Computed values

| Crystal | Space group | System | Functional | Remark | Result | observed |
|---|---|---|---|---|---|---|
| Ga2Al2N3P | Cmm2 | - | PBEsol | doubtful: the gap is so narrow that the bands may be inverted | hole effective mass (harmonic mean over directions) 0.327 m_e | - |
| Nb2O5 | C2/m | -0.8% uniaxial strain along [100] | r2SCAN+rVV10 | doubtful: it relaxed to a cell whose proportions differ from the given one's by over 8% | ΔE vs. the undeformed cell 0.162 meV atom⁻¹; tension-positive uniaxial stress -0.405 GPa | - |
| Ba2Bi2O7 | Imma | - | vdW-DF-cx | doubtful: it includes the strain energy of another functional's geometry | enthalpy of formation -1.83 eV atom⁻¹ | - |
| Ga2SiSe | I-42d | -0.5% biaxial strain in the (100) plane | r2SCAN+D3(BJ) | - | orientationally averaged electronic relative permittivity ε_r,∞ 11.02; directionally averaged long-wavelength refractive index 3.320 | - |
| InGaAl2O6 | R3m | - | RS-DDH | - | calculated bandgap energy 5.05 eV | - |
| NiPdSn | I4/mmm | - | MACE-MPA-0 (machine-learned potential) | - | atomic volume 16.4 Å3/atom | - |
| SrMgZrPt2 | I-4m2 | on the lattice of SrMgTiPt2 | HSE06 | - | density of states N(E) averaged over approximately E_F ± 0.2 eV 0.629 states/eV per atom | - |
| K4SiGeP4 | I222 | +2% uniaxial strain along [001], other dimensions held | HSE06 | - | calculated bandgap energy 1.85 eV | - |
| β-beryllium monoxide | - | - | evGW0@PBEsol | - | calculated bandgap energy 10.26 eV | BeO (P63mc): band gap 10.6 eV |
| MnIrCoSi | F-43m | at 12 GPa | HISS | - | total magnetic moment per atom 1.25 μ_B/atom | - |
| Pd3Ge2 | P-3m1 | - | HSE06 | - | calculated bandgap energy 0.00 eV | - |
| Sc3RuAl3Sn2 | P-62m | - | r2SCAN | - | atomic volume 19.6 Å3/atom | - |